First-principles data

InBiS2, (100) film, about 12 Å thick (on the ordered crystal's own axes), with O for the outermost S | r²SCAN (remark: doubtful) | work function φ: 4.00 eV
(110)-oriented Ir2O2F3 surface (space group #15), 8.7-Å-thick slab | LDA | work function φ: 5.92 eV
(010)-oriented IrPdSi2 surface (space group #11), 8.8-Å-thick slab | r²SCAN | work function φ: 4.83 eV
Pt7Ag5 (space group C2/m), (001) surface, 6.9 Å film | GGA-PBEsol | work function φ: 5.55 eV